{"compound": "Mn2ZrTiO6", "space_group": "R3, No. 146", "method": "MACE-MPA-0 (machine-learned potential)", "mean atomic volume [Å³/atom]": 12}
{"compound": "2H-WSe2", "space_group": "P6_3/mmc, No. 194", "system": "(0001)-plane biaxial strain: +1%, cell clamped out of plane", "method": "PBE+D3(BJ)", "frequency of the lowest Γ-point optical mode (negative values denote imaginary frequencies) [cm⁻¹]": 24.65, "⟨ε∞⟩": 13.05, "long-wavelength refractive index n∞ averaged over polarisation directions": 3.613, "experimental value": "unstrained WSe2 (P63/mmc): refractive index 4.5"}
{"compound": "MnZnS2", "space_group": "Cm, No. 8", "system": "-1% (010) biaxial strain", "method": "LDA", "largest atomic spin magnetic moment [Bohr magnetons]": 3.778}
{"compound": "TiPdSi2", "space_group": "Pmc2_1, No. 26", "system": "-3.6% [001] uniaxial strain", "method": "SevenNet-l3i5 (machine-learned potential)", "remark": "doubtful: it relaxed to a cell whose proportions differ from the given one's by over 8%", "energy relative to the unstrained structure [meV/atom]": 4.086, "uniaxial stress (+ tensile, − compressive) [GPa]": -2.237}